Computed values

We ran PBE+U on Na2NiO2F (P-3m1) and found that its volume is 11.0 Å³/atom.
When AuGaF4 (Cmmm) is calculated with r2SCAN+D3(BJ), the mean electron mass is 0.63 m_e.
When hexagonal La2O3 (ε_biax = +1.6% in the (0001) plane) is calculated with LDA, the calculated smallest direct gap is 3.829 eV. Experimentally, La2O3 (C-form, Ia-3) has an optical gap of 5.6 eV (film, onset of strong absorption, UV absorption edge).
We ran PBE+D3(BJ) on Na2ZnSnO4 (P1) (remark: doubtful: it includes the strain energy of another functional's geometry) and found that its energy relative to the C2/m order is 14.45 meV/atom.